Computed values

compound	space group	system	method	remark	result	measured
Co1 Fe2 Ge1	P4/mmm	-	PBEsol+SOC	-	density of states N(E) averaged over approximately EF ± 0.2 eV 0.964 states/eV per atom; maximum spin magnetic moment on a single atom 2.323 μB; maximum absolute site-resolved orbital moment m_orb 0.057 μB	-
Ca1 Ni1 Rh1	Imma	-	r²SCAN+rVV10	-	formation enthalpy -0.3 eV atom⁻¹	-
In3 Se4 V1	I-43m	-	rVV10	-	formation enthalpy -0.5 eV atom⁻¹	-
Se1 Ti1	P-6m2	-	GFN1-xTB (tight binding)	-	density of states N(E) averaged over approximately EF ± 0.2 eV 3.614 states/eV per atom; Fermi-surface average of vF 0.493 10⁵ m/s	-
ordered In0.2Ga0.8N	I-4	-	GGA-PBEsol	-	stiffness matrix element C13 140.3 GPa; stiffness matrix element C33 248.3 GPa; stiffness matrix element C44 132.4 GPa; Poisson's ratio (Voigt–Reuss–Hill average) 0.278; Vickers hardness predicted by an empirical model 13.86 GPa; polycrystalline P-wave velocity 6.846 km s⁻¹	-
S1 Se5 Sn2 Zr1	P3m1	-	DD-r²SCANH	-	calculated smallest valence-to-conduction band gap at the same k-point 1.768 eV	-
V2HfWS8	Pmm2	on the lattice of V2TiWS8	r²SCAN+D3(BJ)	-	magnetic moment per atom 0.1 Bohr magnetons per atom	-
wurtzite ZnO	P6_3mc	-	HSE12s	-	calculated smallest valence-to-conduction band gap at the same k-point 2.957 eV	band gap 3.2 eV (bulk)
Zr3Ti3AgIn	R3	-	r²SCAN	-	density 6.780 g/cc; ⟨dNN⟩ 2.730 angstrom; cell parameter a 7.608 angstrom; cell length c 9.380 angstrom; average distance from Zr to its 14 nearest neighbors 3.142 angstrom; average distance from Ti to its 14 nearest neighbors 3.126 angstrom	-
Al2 Ga3 In1 Sb6	Pmm2	-	r²SCAN	without LO-TO splitting	highest-frequency Γ mode without LO–TO splitting 326 cm-1	-
Cu1 Ti3	Pm-3n	constrained to the Ti3Pd lattice	BEEF-vdW	-	calculated Eg 0.0 eV	-
Cu1 Pd2	I4/mmm	constrained to the Au2Cu lattice	MACE-MPA-0 (machine-learned potential)	-	min. optical phonon freq. at Γ (imag. as negative) 88.29 cm-1	-
TiP-type ZrAs	-	+5.4% [11-20]/[0001] shear strain	MACE-MPA-0 (machine-learned potential)	-	energy difference ΔE with respect to the unstrained lattice 21.71 meV atom⁻¹; τ 6.276 GPa	-
Mo2 Nb1 Se2 Te4	P3m1	-	r²SCAN+SOC	doubtful: it includes the strain energy of another functional's geometry	formation enthalpy -0.5 eV atom⁻¹	-
HfZr2Cu	P4/mmm	-0.8% biaxial strain in the (001) plane	r²SCAN	-	perpendicular strain ε⊥ along the (001) normal 0.885 %	-
Cu1 Ti1 Zr2	P4/mmm	-	DFT-LDA	-	cell volume per atom 18 Å³ per atom	-
As3 Ga2 In2 P1	P3m1	-	vdW-DF3-opt2	without LO-TO splitting	highest-frequency Γ mode without LO–TO splitting 312 cm-1	-
ordered Ta0.5Nb0.5N	P-62m	-	GGA-PBEsol	-	formation enthalpy -1.3 eV atom⁻¹	-
Hf1 Pd3	Pm-3m	-	optB88-vdW	-	density of states N(E) averaged over approximately EF ± 0.4 eV 0.630 states/eV per atom	-
Hf1 O2	Pmn2_1	+3.38% [100]/[010] shear strain	GGA-PBEsol	-	min. optical phonon freq. at Γ (imag. as negative) 114.2 cm-1; ε∞ (isotropic average) 5.112; direction-averaged n(0) 2.261	unstrained Hf1 O2 (phase not stated): electronic permittivity 4 (refractive index squared), refractive index 1.95 (infrared)
C1 Ge3 Pb1 Si3	R3m	-	MACE-MPA-0 (machine-learned potential)	-	cell volume per atom 21 Å³ per atom	-
Ag1 Al3 As2 Te2	P-4m2	(100) plane strained biaxially by +0.8%	GGA-PBEsol	-	calculated smallest valence-to-conduction band gap at the same k-point 0.772 eV	-
Bi2Te3-type In2Te3	-	-	HSE	-	density of states N(E) averaged over approximately EF ± 0.2 eV 0.172 states/eV per atom	-
ordered Cs0.5Li0.5I	Immm	-	PET-OMat-S (machine-learned potential)	-	G_Hill 4.71 GPa; E_VRH 12.29 GPa; Poisson's ratio (Voigt–Reuss–Hill average) 0.304; polycrystalline P-wave velocity 2.131 km s⁻¹; transverse sound velocity vt of the polycrystalline aggregate 1.130 km s⁻¹; elastic Debye temperature θD 106.3 K	-
delafossite AgAlO2	R-3m	at 1.5 GPa	PET-OMat-S (machine-learned potential)	-	mean κ_lat (T = 300 K) 37.69 W m⁻¹ K⁻¹; lattice contribution to the thermal conductivity normal to the c axis at 300 K 39.82 W m⁻¹ K⁻¹; c-axis lattice thermal conductivity at 300 K 33.44 W m⁻¹ K⁻¹; isotopically pure lattice thermal conductivity κ_pure at 300 K, averaged over x, y and z 38.20 W m⁻¹ K⁻¹	-
BC8 Si	-	(001) plane strained biaxially by -1%	GGA-PBEsol	-	energy difference ΔE with respect to the unstrained lattice 2.099 meV atom⁻¹; mean in-plane normal stress in the tension-positive convention -1.932 GPa	-
Au7Zn	Fm-3m	-	PET-OMAD-S (machine-learned potential)	-	min. optical phonon freq. at Γ (imag. as negative) 37.02 cm-1	-
Ag2 Cd1 S1 Sn1 Te3	Cm	-	r²SCAN	-	average distance from Ag to its 4 nearest neighbors 2.729 angstrom	-
Ni2 Si1	P-62m	-	r²SCAN+rVV10	-	density of states N(E) averaged over approximately EF ± 0.2 eV 0.316 states/eV per atom	-
Ag1 Mg1 Sn1	F-43m	-	GGA-PBEsol	-	elastic Debye temperature θD 234.9 K	-
Ba4 Br1 Cl3 Se2	Cm	constrained to the Sr4Se2BrCl3 lattice	GGA-PBEsol	without LO-TO splitting	highest-frequency Γ mode without LO–TO splitting 217 cm-1	-
Cs2 P1 Rb1	Fm-3m	-	MACE-MPA-0+D3(BJ) (machine-learned potential)	-	stiffness matrix element C11 18.18 GPa; stiffness matrix element C12 18.44 GPa; stiffness matrix element C44 13.25 GPa	-